Calculated properties

compound, system, method, remark, result
"Si0.5Ge0.5(100)-(2×1), with one H on each dimer atom", "etch step (*Ge)(*Si)Ge(OH)2 + H2O(g) + H2O(g) → (*Ge)Ge(OH)3 + *SiH + H2O(g) (H2O breaking the Ge-Si back bond, with a second H2O as the proton's relay; once the site has reacted with 1 H2O), at the Ge that starts bonded to O at 1.79, O at 1.80, Si at 2.40 and Ge at 2.44 Å, whose 2.40 Å bond breaks, 1.22 nm² cell", HSE06-D3(BJ)//r2SCAN+rVV10, "its k-points omit Γ, so the gap may be too wide; one random arrangement of the alloy", "calculated thin-slab bandgap (before the etch step, surface states included) 2.09 eV; highest occupied orbital energy of the initial slab on the absolute vacuum scale -5.30 eV; pre-reaction lowest unoccupied energy level of the slab with respect to vacuum -3.21 eV; calculated thin-slab band gap including surface states at the transition state 1.91 eV; calculated electronic gap of the thin product slab (surface states included, no gas-phase products present) 2.22 eV; E_HOMO − E_vac of the slab (after the step, any gaseous product desorbed) -5.48 eV"
β-Si3N4(0001) slab covered with 6.0 F/nm² and 6.0 NH/nm², "etch step (*N)2SiF2 + HF(g) + NH3(g) → (*N)SiF3 + *NH + NH3(g) (HF breaking the Si-N back bond, with NH3 as the proton's relay; once the site has reacted with 1 HF; the site also has a dative bond to *NH2), 1.50 nm² cell", HSE06-D3(BJ)//r2SCAN+rVV10, one edge is a state of the slab's back; other bonds change too, "calculated electronic gap of the thin product slab (surface states included, no gas-phase products present) 5.02 eV; E_HOMO − E_vac of the slab (after the step, any gaseous product desorbed) -7.11 eV; lowest unoccupied energy level of the slab relative to vacuum after the reaction step and removal of any gaseous product -2.09 eV"
amorphous SiO2 with 1.4 free OH per nm², "etch step (*O)3Si(OH) + HCl(g) → (*O)2SiCl(OH) + *OH (HCl breaking the Si-O back bond), at the Si that starts bonded to O at 1.62, O at 1.63, O at 1.65 and O at 1.66 Å, whose 1.66 Å bond breaks, 1.45 nm² cell", HSE06-D3(BJ)//r2SCAN+rVV10, "one patch of a glass that a learned potential made; one site of one small amorphous model; the surface is metastable, as it has a lower form", "calculated thin-slab bandgap (before the etch step, surface states included) 6.90 eV; highest occupied orbital energy of the initial slab on the absolute vacuum scale -8.95 eV; pre-reaction lowest unoccupied energy level of the slab with respect to vacuum -2.05 eV; calculated thin-slab band gap including surface states at the transition state 5.85 eV; calculated electronic band gap of the product-adsorbed thin slab, with surface states included 7.13 eV"
H-terminated Si(110) (one H per surface Si atom), "etch step (*Si)(*SiH)2Si(OCH3) + HF(g) → (*Si)(*SiH)SiF(OCH3) + *SiH2 (HF breaking the Si-Si chain bond), 1.25 nm² cell", HSE06-D3(BJ)//r2SCAN+rVV10, "its k-points omit Γ, so the gap may be too wide", "calculated thin-slab bandgap (before the etch step, surface states included) 2.52 eV; highest occupied orbital energy of the initial slab on the absolute vacuum scale -5.30 eV; pre-reaction lowest unoccupied energy level of the slab with respect to vacuum -2.78 eV; calculated thin-slab band gap including surface states at the transition state 2.48 eV; calculated electronic band gap of the product-adsorbed thin slab, with surface states included 2.49 eV"